Simulation summary

| Compound | Space group | Case | Method | Remark | Result |
|---|---|---|---|---|---|
| Zr₃N₂ | C2/m, monoclinic | - | r2SCAN | - | net magnetic moment 0.00 μB per atom |
| Eu₂SiN₃ | Cmce, orthorhombic | - | r2SCAN | - | net magnetic moment 2.17 μB per atom |
| Pr₂PdBi₄ | P4̄m2, tetragonal | - | r2SCAN+rVV10 | another defect is cheaper | energy of the cheapest swap of two unlike atoms 1.87 eV |
| BaMg₃Sn₉ | C2/m, monoclinic | - | r2SCAN | - | density 5.95 g/cm³; energy above competing phases 167 meV/atom; cohesive energy 2.90 eV/atom; states at Fermi level 0.50 per eV per atom |
| (0001) InSiSe₃ surface | R3̄, rhombohedral | - | r2SCAN+rVV10 | - | semilocal ionisation energy 6.03 eV; semilocal electron affinity 4.74 eV |
| Be₂Ge₂As₃P | C2, monoclinic | - | HSE06 | - | theoretical least direct gap 1.68 eV |
| NaAg7Ga8Se8S8 | P1 | (101) surface | r2SCAN | - | surface energy 0.39 J/m² |
| Ca₈In₁₆O₃₁S | R3m, rhombohedral | - | r2SCANh | - | formation energy -2.21 eV per atom |
| La₃AlGe₃ | Imm2, orthorhombic | - | r2SCAN+rVV10 | - | theoretical band gap 0.00 eV |
| Ba₃In₂WO₉ | P3̄m1, trigonal | - | HSE06 with spin-orbit coupling where it matters, over all directions | - | mean electron effective mass 2.93 electron masses |
| Nb10C7 | C2/m | interstitial F | LDA | - | binding energy of one added F atom 2.51 eV; volume that one added F atom takes up 4.0 Å³; change of the cell's net moment with one F atom added 0.00 μB |
| Ge3As2Se6 | R-3m | - | HSE06+D3 | - | theoretical least direct gap 0.52 eV; theoretical band gap with spin-orbit coupling 0.44 eV; density 5.95 g/cm³; energy above competing phases 89 meV/atom |
| Bi₂Nb₃S₆ | P6₃/mcm, hexagonal | - | r2SCAN, with faces that a learned potential relaxed and DFT didn't | - | formation energy of a 5 nm particle, from slabs that a learned potential relaxed and DFT didn't -0.889 eV per atom |
| Tl2Ca3O6 | Pbam | - | HSE06 | - | theoretical least direct gap 1.80 eV |
| Zr11Co4Al9 | Cmmm | - | r2SCAN | - | density 5.69 g/cm³; energy above competing phases 30 meV/atom; cohesive energy 5.23 eV/atom; states at Fermi level 0.47 per eV per atom |
| (112) ScNiZn surface | Pnma, orthorhombic | spin polarisation off | r2SCAN | - | surface energy 1.55 J/m² |